diamond-cubic Ge in Fd-3m, B on Ge's site next to S on Ge's site, at the measured lattice, charge +1, C3v symmetry by RPBE => ⟨d(B–Ge)⟩ (defect B, 3 neighbors, 64-site cell, 1 k-point) 2.076 angstrom, ⟨d(S–Ge)⟩ (defect S, 3 neighbors, 64-site cell, 1 k-point) 2.433 angstrom